First-principles data

Task: estimate the r²SCAN result for Nb3Ru2Mo2 (R-3m).
Answer: V/N 15.9 Å3/atom

Task: estimate the LAK result for Ag₃SbO₄ (P4̄3n, no. 218) (-2% uniaxial strain along [110]).
Answer: electronic DOS in a window of about ±0.4 eV centered on the Fermi energy 0.365 states/eV per atom

Task: estimate the HSE result for Ti₃Ru (Cmcm, no. 63).
Answer: electronic DOS in a window of about ±0.2 eV centered on the Fermi energy 0.673 states/eV per atom

Task: estimate the GGA-PBEsol result for Sr₂SF₂ (P3̄m1, no. 164).
Answer: isotropically averaged refractive index n(λ → ∞) 1.815 and signed birefringence (nε − nω) -0.078

Task: estimate the GGA-PBEsol result for Hf₂CS (R3̄m, no. 166).
Answer: electronic DOS in a window of about ±0.2 eV centered on the Fermi energy 0.323 states/eV per atom, average electron speed at the Fermi level 4.452 10⁵ m/s, Hill shear modulus 106.1 GPa, VRH Young's modulus 265.4 GPa, stiffness matrix element C11 323.1 GPa and stiffness matrix element C12 102.2 GPa

Q: What does HSE give for Ba₂Au₂Sn (Immm, no. 71) (-3% biaxial strain in the (100) plane) (remark: without LO-TO splitting)?
A: The highest phonon wavenumber at q = 0 (without LO–TO splitting) is 116 1/cm.

Task: estimate the HISS+SOC result for YCu2As2 (P-3m1).
Answer: calculated electronic band gap 0.00 eV

Task: estimate the GGA-PBEsol result for Ca₃AlO (Pm3̄m, no. 221).
Answer: V/N 21.9 Å3/atom

Task: estimate the r²SCAN result for BaPd₂Al (Pmmn, no. 59).
Answer: formation energy per atom -0.77 eV atom⁻¹

Q: What does GGA-PBEsol give for HfZrNi4Al2 (P-6m2)?
A: The bulk modulus B0 is 166 GPa.

Task: estimate the GGA-PBEsol result for Mg₂Cu₃P (R3̄m, no. 166).
Answer: electronic DOS in a window of about ±0.2 eV centered on the Fermi energy 0.261 states/eV per atom, Hill shear modulus 58.55 GPa, VRH Young's modulus 148.1 GPa, stiffness matrix element C11 192.5 GPa, stiffness matrix element C12 63.67 GPa and stiffness matrix element C13 58.31 GPa

Task: estimate the GGA-PBEsol result for AlNbO4 (Cmmm) (-1.5% uniaxial strain along [100]) (remark: without LO-TO splitting).
Answer: highest phonon wavenumber at q = 0 (without LO–TO splitting) 850 1/cm

Q: What does HSEsol give for CaSnCl₄ (C2/m, no. 12) (on the lattice of CaSnBr4)?
A: The calculated lowest direct bandgap is 4.010 eV.

Q: What does SevenNet-0 (machine-learned potential) give for Zn₂Ga₃ScO₈ (R3̄m, no. 166)?
A: The Hill shear modulus is 61.34 GPa, the VRH Young's modulus is 162.7 GPa, the stiffness matrix element C11 is 250.8 GPa, the stiffness matrix element C12 is 115.7 GPa, the stiffness matrix element C13 is 99.87 GPa and the stiffness matrix element C33 is 268.0 GPa.

Q: What does GGA-PBEsol give for TaV₂Mn (Immm, no. 71)?
A: The bulk modulus B0 is 227 GPa.

Q: What does r²SCAN give for Ca2SeTe (P4/mmm)?
A: The V/N is 29.6 Å3/atom.

Q: What does GGA-PBEsol give for Pb₃SnS₄ (R3̄m, no. 166) (remark: without LO-TO splitting)?
A: The highest phonon wavenumber at q = 0 (without LO–TO splitting) is 233 1/cm.

Q: What does SevenNet-l3i5+D3(BJ) (machine-learned potential) give for ScAl₂CNO (R3̄m, no. 166) (-3% uniaxial strain along [11-20])?
A: The V/N is 10.9 Å3/atom.

Q: What does QSGW give for gamma-CuI (F4̄3m, no. 216)?
A: The calculated lowest direct bandgap is 3.475 eV.
In the lab, it shows a band gap of 3.12 eV (γ, zincblende, 0 K, direct).

Q: What does PET-OMAD-S (machine-learned potential) give for Ti₂TaAu (Ama2, no. 40)?
A: The bulk modulus B0 is 156 GPa.

Q: What does PET-MAD-S 1.6 (machine-learned potential) give for PdAuAgSn₂ (P3m1, no. 156)?
A: The V/N is 20.8 Å3/atom.

Task: estimate the HSE result for CdIn₂SiO₆ (R3̄, no. 148).
Answer: calculated lowest direct bandgap 2.997 eV

Task: estimate the r²SCAN+SOC result for MnNi₂ (Fd3̄m, no. 227) (remark: not the ground state).
Answer: net magnetic moment μ 1.73 μ_B/atom

Task: estimate the PET-OMAD-S (machine-learned potential) result for scheelite ScVO₄.
Answer: stiffness matrix element C44 47.14 GPa, Poisson's ratio νH in the Hill approximation 0.372, vL (polycrystal) 7.317 km s⁻¹, transverse wave speed cT in a polycrystalline solid 3.299 km s⁻¹ and Debye temperature derived from elastic moduli 509.5 K

Q: What does GGA-PBEsol give for KRbAuBr₃F (Pm, no. 6) (remark: without LO-TO splitting)?
A: The highest phonon wavenumber at q = 0 (without LO–TO splitting) is 277 1/cm.

Task: estimate the SOGGA result for Mn₃PdPt₂Ni₆ (C2/m, no. 12).
Answer: electronic DOS in a window of about ±0.4 eV centered on the Fermi energy 1.071 states/eV per atom, spin polarization P close to the Fermi level 17.72 % and maximum site-projected spin moment 3.291 μ_B

Q: What does r²SCAN-L give for BaCuZn₃ (I4mm, no. 107)?
A: The electronic DOS in a window of about ±0.2 eV centered on the Fermi energy is 0.645 states/eV per atom.

Q: What does r²SCAN give for Sr₂Lu₂Cu₂Se₃S₃ (Cm, no. 8) (-1.5% uniaxial strain along [010]) (remark: without LO-TO splitting)?
A: The highest phonon wavenumber at q = 0 (without LO–TO splitting) is 288 1/cm.

Q: What does r²SCAN+rVV10 give for Ti₂VAlC₂ (P3m1, no. 156) (remark: doubtful: it includes the strain energy of another functional's geometry)?
A: The formation energy per atom is -0.82 eV atom⁻¹.

Q: What does PET-OMAD-S (machine-learned potential) give for MgSbS2Cl (C2/m)?
A: The V/N is 21.9 Å3/atom.

Task: estimate the r²SCAN+D3(BJ) result for Mg2H2O3 (P-3m1) (-2% uniaxial strain along [11-20]).
Answer: lowest zone-centre optic mode frequency (negative when imaginary) 151.8 1/cm

Task: estimate the LDA result for Zn7Sb (P-6m2).
Answer: calculated electronic band gap 0.00 eV